Within r2SCAN+rVV10, PbBrCl3 (P-1) is found to have a calculated least direct gap of 2.28 eV.